First-principles data

crystal	functional	result
a Σ13(320) grain boundary in Mo	r2SCAN (CP2K, on a learned potential's structure)	specific GB resistivity γ 0.7005 fΩ m²
Ru (21-30) grain boundary with substitutional C at the loose site	r2SCAN (our DFT code, on a learned potential's structure, coarse mesh)	segregation energy normalized by the number of defects 1.11 eV; grain boundary energy 2.48 J/m2
In substituting for Si in plane 2 (site 4, 4 Si neighbors) at the a-Ti0.33Si0.67/Si interface, sample 4	a tunnelling model on r2SCAN (VASP, relaxed, spin orbit: False)	decimal logarithm of the specific contact resistivity in ohm cm² -9.32
oxygen on W(110), after 3 L of O2 at 300 K	the mean of r2SCAN and BEEF-vdW	adsorption energy of the last O atoms added -4.08 eV; average oxygen chemisorption energy -4.08 eV
Sb_Si point defect in layer 1 of Si0.5Ge0.5/a-Ti0.50(Si,Ge)0.50 interface sample 9 (site 1, coordination environment: 1 Ti, 2 Ge, 2 Si)	PET-MAD (a learned potential, unrelaxed)	ΔE_seg (bulk reference) 0.132 eV
Ca (q = +1) diffusing via the O-Si⁴⁺-O path in amorphous SiO2 (model A, site 40, Si-O-Si bond angles of 128° and 128°)	PET-MAD (a learned potential)	ΔE_f referenced to the atom in the Si crystal and the host at the same charge q -1.69 eV; net energy change on hopping -0.800 eV
Ge atom moving along the interfacial Si(II)–O–Si(IV) linkage (across 15, 142° Si–O–Si angle) in Si(001)/SiO2 with interface roughness	r2SCAN (CP2K, on a learned potential's structure, spin orbit: False)	net energy change on hopping 0.446 eV; migration barrier height ΔE_m 1.71 eV
As_Si point defect in layer 1 of Si0.5Ge0.5/a-Ti0.50(Si,Ge)0.50 interface sample 1 (site 3, coordination environment: 1 Ti, 1 Ge, 2 Si)	PET-MAD (a learned potential, unrelaxed)	ΔE_seg (bulk reference) -0.697 eV
Σ5(210) grain boundary in copper with sulfur segregated to interstitial site 1	LDA (SIESTA, unrelaxed, minimal basis)	specific GB resistivity γ 1.178 fΩ m²
a Σ11(332) grain boundary in W with O in hole 3	PET-MAD (a learned potential)	segregation energy normalized by the number of defects -3.55 eV; grain boundary energy -0.0638 J/m2; GB expansion e_GB 0.454 Å
a-Ti0.50(Si,Ge)0.50/Si0.5Ge0.5 contact sample 21 with interstitial P in the film (site 2, neighbors: 2 Ti, 3 Ge, 2 Si)	HSE06+SOC	ΔE_seg (bulk reference) -1.54 eV; change in electron Schottky barrier height 0.0977 eV
(10-14) grain boundary in Ru with S substituted at both the large- and small-volume sites	PET-MAD (a learned potential)	segregation energy normalized by the number of defects -1.15 eV; grain boundary energy 0.214 J/m2; GB expansion e_GB 1.12 Å